DFT results

* a-GaZnO (Ga:Zn = 5:1), O atom (bonded to 2 Ga and 1 Zn at 1.84 to 2.10 Å), undefected host, quenched structure no. 7: HSE06 on r2SCAN geometries (remark: such values missed their lab check; a learned potential made the glass) C_Q(¹⁷O) 5.18 MHz
* amorphous Ga₂O₃, O atom (bonded to 3 Ga; 2.99 Å from the defect) at an O vacancy (charge +2; the missing O was bonded to 4 Ga; nearest metals Ga at 2.0 Å, Ga at 2.1 Å, Ga at 2.5 Å, Ga at 2.7 Å and Ga at 3.1 Å): r2SCAN meta-GGA (remark: such values missed their lab check; a learned potential made the glass) C_Q(¹⁷O) 5.84 MHz, quadrupolar asymmetry parameter ηQ 0.19
* amorphous In-Ga oxide (In:Ga = 3:1), O atom (bonded to 2 In and 1 Ga at 1.82 to 2.14 Å), defect-free, quenched sample 5: HSE06 on r2SCAN geometries (remark: such values missed their lab check; a learned potential made the glass) C_Q(¹⁷O) 4.18 MHz
* a-InZnO (In:Zn = 1:2), O atom (bonded to 1 In and 3 Zn at 1.90 to 2.15 Å), undefected host, quenched structure no. 7: HSE06 on r2SCAN geometries (remark: such values missed their lab check; a learned potential made the glass) C_Q(¹⁷O) -1.69 MHz
* a-GaZnO (Ga:Zn = 1:2), O atom (bonded to 3 Ga at 1.81 to 2.03 Å), undefected host, quenched structure no. 5: HSE06 on r2SCAN geometries (remark: such values missed their lab check; a learned potential made the glass; the sign means little, as η is near 1) C_Q(¹⁷O) 4.21 MHz
* a-In–Ga–Zn–O with cation ratio In:Ga:Zn = 1:3:6, O atom (bonded to 1 In and 3 Zn; 2.54 Å from the defect) at interstitial H (charge -1; as H on metal; nearest metals Zn at 1.7 Å, Zn at 1.8 Å, Zn at 1.9 Å, Zn at 2.4 Å and Ga at 3.1 Å): LAK on r2SCAN geometries (remark: such values missed their lab check; a learned potential made the glass; usually not the lowest form at this charge; includes a lasting rearrangement of the glass) C_Q(¹⁷O) 2.00 MHz
* a-InZnO (In:Zn = 1:1), O atom (bonded to 2 In and 1 Zn; 1.52 Å from the defect) at interstitial H (charge +1; as a hydroxyl; nearest metals Zn at 2.5 Å, In at 2.6 Å, In at 2.6 Å, In at 2.7 Å and In at 3.1 Å): LAK on r2SCAN geometries (remark: such values missed their lab check; a learned potential made the glass; includes a lasting rearrangement of the glass) C_Q(¹⁷O) 2.74 MHz
* amorphous In-Ga oxide (In:Ga = 1:2), O atom (bonded to 3 Ga; 3.08 Å from the defect) at interstitial H (charge -1; as H on metal; nearest metals Ga at 1.7 Å, Ga at 1.9 Å, In at 3.3 Å, Ga at 3.4 Å and Ga at 3.4 Å): HSE06 on r2SCAN geometries (remark: such values missed their lab check; a learned potential made the glass; usually not the lowest form at this charge) C_Q(¹⁷O) 5.62 MHz
* a-GaZnO (Ga:Zn = 2:1), O atom (bonded to 2 Ga and 1 Zn; 3.49 Å from the defect) at interstitial H (charge -1; as H on metal; nearest metals Ga at 1.6 Å, Ga at 2.5 Å, Zn at 2.6 Å, Ga at 2.9 Å and Ga at 3.1 Å): LAK on r2SCAN geometries (remark: such values missed their lab check; a learned potential made the glass; usually not the lowest form at this charge) C_Q(¹⁷O) 5.14 MHz
* amorphous In-Ga-Zn oxide (In:Ga:Zn = 2:1:3), O atom (bonded to 2 In and 1 Zn; 2.67 Å from the defect) at interstitial H (charge +1; as a hydroxyl; nearest metals Zn at 2.4 Å, In at 2.5 Å, Zn at 2.7 Å, In at 2.7 Å and Ga at 3.0 Å): LAK on r2SCAN geometries (remark: such values missed their lab check; a learned potential made the glass; includes a lasting rearrangement of the glass) C_Q(¹⁷O) 4.54 MHz
* a-In–Ga–Zn–O with cation ratio In:Ga:Zn = 1:2:1, O atom (bonded to 1 Ga and 2 Zn; 3.42 Å from the defect) at interstitial H (charge -1; as a hydroxyl; nearest metals Zn at 2.5 Å, Zn at 2.5 Å, Ga at 2.6 Å, Ga at 2.6 Å and Ga at 2.9 Å): HSE06 on r2SCAN geometries (remark: such values missed their lab check; a learned potential made the glass; metals trap two of the electrons, and in HSE06 such forms are almost never as stable as charge +1; includes a lasting rearrangement of the glass) C_Q(¹⁷O) 4.85 MHz
* a-InZnO (In:Zn = 5:1), O atom (bonded to 3 In; to 4 In without the defect; 2.33 Å from the defect) at an O vacancy (charge +2; the missing O was bonded to 4 In; nearest metals In at 2.2 Å, In at 2.2 Å, In at 2.4 Å, In at 2.4 Å and In at 3.0 Å): r2SCAN meta-GGA (remark: such values missed their lab check; a learned potential made the glass) C_Q(¹⁷O) 2.88 MHz, quadrupolar asymmetry parameter ηQ 0.45
* amorphous In-Ga-Zn oxide (In:Ga:Zn = 2:3:1), O atom (bonded to 2 Ga at 1.83 to 1.89 Å), defect-free, quenched sample 7: r2SCAN meta-GGA (remark: such values missed their lab check; a learned potential made the glass) C_Q(¹⁷O) -4.61 MHz, quadrupolar asymmetry parameter ηQ 0.69
* a-In–Ga–Zn–O with cation ratio In:Ga:Zn = 1:1:2, O atom (bonded to 2 Ga and 1 Zn; 3.86 Å from the defect) at an O vacancy (charge +2; the missing O was bonded to 4 Zn; nearest metals Zn at 2.2 Å, Zn at 2.5 Å, Zn at 2.6 Å, Ga at 3.3 Å and Ga at 3.6 Å): r2SCAN meta-GGA (remark: such values missed their lab check; a learned potential made the glass) C_Q(¹⁷O) 5.45 MHz, quadrupolar asymmetry parameter ηQ 0.47
* a-In–Ga–Zn–O with cation ratio In:Ga:Zn = 3:2:1, O atom (bonded to 1 In, 1 Ga and 1 Zn at 1.84 to 2.09 Å), undefected host, quenched structure no. 4: HSE06 on r2SCAN geometries (remark: such values missed their lab check; a learned potential made the glass; the sign means little, as η is near 1) C_Q(¹⁷O) 5.43 MHz
* a-InGaO (In:Ga = 1:5), O atom (bonded to 3 Ga at 1.84 to 1.88 Å) (the lower in coupling of 2 such), undefected host, quenched structure no. 6: r2SCAN meta-GGA (remark: such values missed their lab check; a learned potential made the glass) C_Q(¹⁷O) 5.43 MHz, quadrupolar asymmetry parameter ηQ 0.59
* amorphous Ga-Zn oxide (Ga:Zn = 1:1), O atom (bonded to 2 Ga and 1 Zn at 1.85 to 2.07 Å), defect-free, quenched sample 3: HSE06 on r2SCAN geometries (remark: such values missed their lab check; a learned potential made the glass) C_Q(¹⁷O) 4.86 MHz
* a-GaZnO (Ga:Zn = 1:5), O atom (bonded to 1 Ga and 3 Zn at 1.86 to 2.11 Å), undefected host, quenched structure no. 3: r2SCAN meta-GGA (remark: such values missed their lab check; a learned potential made the glass) C_Q(¹⁷O) -2.27 MHz, quadrupolar asymmetry parameter ηQ 0.79
* a-InZnO (In:Zn = 1:5), O atom (bonded to 2 In and 2 Zn at 1.98 to 2.18 Å), undefected host, quenched structure no. 4: HSE06 on r2SCAN geometries (remark: such values missed their lab check; a learned potential made the glass) C_Q(¹⁷O) 2.83 MHz
* amorphous In-Ga-Zn oxide (In:Ga:Zn = 3:1:2), O atom (bonded to 3 In and 1 Zn; 2.99 Å from the defect) at an O vacancy holding one H (charge -1; as H on metal; the missing O was bonded to 3 In; nearest metals In at 1.9 Å, In at 2.2 Å, In at 2.2 Å, Zn at 3.5 Å and Zn at 3.5 Å): LAK on r2SCAN geometries (remark: such values missed their lab check; a learned potential made the glass; it may ionize in a larger cell; metals trap two of the electrons, and in HSE06 such forms are almost never as stable as charge +1; includes a lasting rearrangement of the glass) C_Q(¹⁷O) -3.01 MHz
* a-In–Ga–Zn–O with cation ratio In:Ga:Zn = 2:1:2, O atom (bonded to 1 In, 1 Ga and 2 Zn at 1.80 to 2.23 Å), undefected host, quenched structure no. 6: r2SCAN meta-GGA (remark: such values missed their lab check; a learned potential made the glass) C_Q(¹⁷O) -2.64 MHz, quadrupolar asymmetry parameter ηQ 0.86
* a-InGaO (In:Ga = 1:1), O atom (bonded to 2 In and 1 Ga; 3.45 Å from the defect) at an O vacancy (charge +2; the missing O was bonded to 3 Ga; nearest metals Ga at 2.2 Å, Ga at 2.2 Å, Ga at 2.8 Å, Ga at 2.9 Å and Ga at 3.5 Å): LAK on r2SCAN geometries (remark: such values missed their lab check; a learned potential made the glass) C_Q(¹⁷O) 5.71 MHz
* amorphous In-Ga oxide (In:Ga = 2:1), O atom (bonded to 2 In and 1 Ga; to 3 In and 1 Ga without the defect; 4.00 Å from the defect) at interstitial H (charge -1; as a hydroxyl; nearest metals In at 2.6 Å, In at 2.6 Å, Ga at 2.8 Å, Ga at 2.9 Å and In at 2.9 Å): HSE06 on r2SCAN geometries (remark: such values missed their lab check; a learned potential made the glass; it may ionize in a larger cell; metals trap two of the electrons, and in HSE06 such forms are almost never as stable as charge +1; includes a lasting rearrangement of the glass) C_Q(¹⁷O) 5.11 MHz
* a-In–Ga–Zn–O with cation ratio In:Ga:Zn = 1:4:1, O atom (bonded to 1 In, 1 Ga and 1 Zn at 1.84 to 2.08 Å), undefected host, quenched structure no. 6: r2SCAN meta-GGA (remark: such values missed their lab check; a learned potential made the glass) C_Q(¹⁷O) 4.64 MHz, quadrupolar asymmetry parameter ηQ 0.69
* a-In–Ga–Zn–O with cation ratio In:Ga:Zn = 1:3:2, O atom (bonded to 1 In, 1 Ga and 2 Zn; 2.92 Å from the defect) at an O vacancy holding one H (charge +1; as H on metal; the missing O was bonded to 2 Ga and 1 Zn; nearest metals Ga at 1.8 Å, Ga at 1.9 Å, Zn at 2.2 Å, Ga at 2.9 Å and Zn at 3.4 Å): LAK on r2SCAN geometries (remark: such values missed their lab check; a learned potential made the glass) C_Q(¹⁷O) -2.58 MHz
* amorphous In-Ga-Zn oxide (In:Ga:Zn = 4:1:1), O atom (neighbours Ga at 1.82 Å (which has 4 O), In at 2.08 Å (5 O), In at 2.11 Å (4 O); 2.57 Å from the defect) at an O vacancy (charge 0; the missing O was bonded to 2 In and 1 Ga; nearest metals In at 1.3 Å, In at 1.9 Å, Ga at 2.6 Å, Zn at 3.1 Å and In at 3.9 Å): HSE06 on r2SCAN geometries (remark: such values missed their lab check; a learned potential made the glass) C_Q(¹⁷O) 6.06 MHz, quadrupolar asymmetry parameter ηQ 0.23
* amorphous In₂O₃, O atom (bonded to 4 In; 3.01 Å from the defect) at an O vacancy (charge 0; the missing O was bonded to 4 In; nearest metals In at 1.7 Å, In at 2.2 Å, In at 2.3 Å, In at 2.6 Å and In at 3.8 Å): r2SCAN meta-GGA (remark: such values missed their lab check; a learned potential made the glass; it may ionize in a larger cell; includes a lasting rearrangement of the glass) C_Q(¹⁷O) 2.18 MHz, quadrupolar asymmetry parameter ηQ 0.47
* amorphous In-Ga-Zn oxide (In:Ga:Zn = 3:1:1), O atom (bonded to 1 In and 2 Ga at 1.84 to 2.13 Å), defect-free, quenched sample 6: HSE06 on r2SCAN geometries (remark: such values missed their lab check; a learned potential made the glass) C_Q(¹⁷O) 5.77 MHz
* a-InZnO (In:Zn = 2:1), O atom (bonded to 2 In and 1 Zn; 1.77 Å from the defect) at interstitial H (charge -1; as a hydroxyl; nearest metals In at 2.6 Å, In at 2.8 Å, In at 2.8 Å, In at 2.8 Å and In at 3.2 Å): r2SCAN meta-GGA (remark: such values missed their lab check; a learned potential made the glass; it may ionize in a larger cell; metals trap two of the electrons, and in HSE06 such forms are almost never as stable as charge +1; includes a lasting rearrangement of the glass) C_Q(¹⁷O) -3.63 MHz, quadrupolar asymmetry parameter ηQ 0.77
* amorphous InGaZnO4 of low density (4.75 g/cm³), O atom (bonded to 1 In and 2 Zn; 3.10 Å from the defect) at an O vacancy with one H 3.0 Å away (charge -1; as H on metal; the missing O was bonded to 2 In and 1 Zn; the metals nearest to the vacant site are In at 1.4 Å, In at 2.4 Å, Zn at 2.6 Å, Ga at 3.1 Å and In at 3.7 Å): LAK on r2SCAN geometries (remark: such values missed their lab check; a learned potential made the glass; metals trap two of the electrons, and in HSE06 such forms are almost never as stable as charge +1) C_Q(¹⁷O) 4.43 MHz
* amorphous In-Ga-Zn oxide (In:Ga:Zn = 5:1:3), O atom (bonded to 3 In and 1 Ga at 1.88 to 2.49 Å), defect-free, quenched sample 5: HSE06 on r2SCAN geometries (remark: such values missed their lab check; a learned potential made the glass) C_Q(¹⁷O) 2.64 MHz